1. bare Au(111), etch step SF6(g) → F (on 2 Au) + SF5 (on 2 Au), where the SF5 is held only through its F, with no bond from its S to the surface (SF6 breaking its S-F bond), 1.16 nm² cell: r²SCAN+rVV10 (remark: the saddle covers only a later part of the step; the saddle may be that of another motion) F-S separation at the saddle point (bond broken in the reaction) 3.09 Å, lower limit of the imaginary vibrational frequency at the transition state 31 cm⁻¹